Computed values

With PBEsol, we obtain for half-Heusler LiAlGe a formation energy per atom of -0.3 eV per atom. With HSE06, we obtain for TiAuAl2 [P4/mmm] a formation energy per atom of -0.5 eV per atom. With LDA, we obtain for TaPt2SeS4Te [Cm] (remark: doubtful: it includes the strain energy of another functional's geometry) a formation energy per atom of -0.6 eV per atom. Calculations on In2BC2 [I4/mmm] with PET-OMat-S (machine-learned potential) yield a formation energy per atom of 0.8 eV per atom.